Calculated properties

PBE predicts that SrAg2ZrSe4 [Cmm2] (with the lattice vectors of SrAg2ZrTe4) (remark: without LO-TO splitting) has a highest Γ-point phonon frequency of 243 cm-1. AM05 gives PtCoGeSi [Pmc21] (-1.5% uniaxial strain along [100]) a theoretical band gap E_g of 0.0 eV. MACE-MPA-0 (machine-learned potential) gives Pd4PbSi [Pmmn] (remark: without LO-TO splitting) a highest Γ-point phonon frequency of 364 cm-1. LDA gives GaAlAsBi [I212121] (remark: without LO-TO splitting) a highest Γ-point phonon frequency of 351 cm-1.